Computed values

compound	symmetry	case	method	remark	result
low-density non-crystalline InGaZnO4 (mass density 4.75 g/cm³)	-	O atom (bonded to 2 In, 1 Ga and 1 Zn; 2.57 Å from the defect) at interstitial H (charge -1; as H on metal; nearest metals Zn at 1.7 Å, In at 1.8 Å, Zn at 2.9 Å, In at 3.2 Å and Ga at 3.3 Å)	HSE06 on r2SCAN geometries	such values missed their lab check; a learned potential made the glass; usually not the lowest form at this charge; the sign means little, as η is near 1	¹⁷O C_Q 4.04 MHz
amorphous SiO2 with 4.1 OH per nm²	-	Cl atom (in ClH2OSi; bonded to Si; accepting an H bond from O) of the adsorbed product of the step O-SiHCl2* + H2O → O-SiHCl(OH)* + HCl (earlier: SiHCl3 binds at O-H and loses Cl as HCl), coverage 0.69 per nm²	HSE06 ΔSCF on r2SCAN+rVV10 geometries	its lab check passed, but had no case like this; one small patch, and a learned potential made the glass; the surface is metastable, as it has a lower form; the product may have lower forms	BE(Cl 2p3/2) relative to E_vac of the surface prior to adsorption (single-line experimental calibration) 205.97 eV
reaction H2O* + F* → HF* + OH* on the Ru(0001) surface	-	-	harmonic transition-state theory on RPBE//rev-vdW-DF2	a lower minimum lies just before the saddle	log10 of the forward rate coefficient in s⁻¹ per surface site at 200 °C, for unit coverages of the reactants 9.7; log10 of the forward rate coefficient in s⁻¹ per surface site at 300 °C, for unit coverages of the reactants 10.2; log10 of the forward rate coefficient in s⁻¹ per surface site at 400 °C, for unit coverages of the reactants 10.6
monoclinic HfO2	P21/c	interstitial Ta, charge +2, spin 1/2, about C1 symmetry, nucleus: Hf with 7 O at 2.11 to 2.24 Å and 1 Ta at 2.76 Å, 2.76 Å from the atom with the most spin	PBEsol on HSE06 geometries	hardly checked against measurements for such a metal; the isotropic part lacks core polarization	A_iso(¹⁷⁷Hf) 41.7 MHz; ¹⁷⁷Hf dipolar HFC A_dip (A∥ = A_iso + 2A_dip) 9.34 MHz
MoO(CH3)Cl(a) → MoOCl(a) + CH3(a) on the molybdenum (110) surface	-	-	RPBE//rev-vdW-DF2	an earlier saddle may be higher	Ea from the adsorbed reactant 0.05 eV
hydroxylated alpha-Al2O3 (0001) carrying 15.3 × 10¹⁴ bridging OH/cm²	-	band of the C-C stretch of CH bonded to two C (mixed with the antisymmetric deformation of CH3 bonded to C; the lower in wavenumber of 2 such; one mode per cell) at the reacting site after the step O-H* + Hf(MeCp)2Me(OMe) → O-Hf(MeCp)2(OMe)* + CH4, 1.4 nm² cell	rev-vdW-DF2	the product may have lower forms	mean length of the bonds involved in the stretch 1.399 Å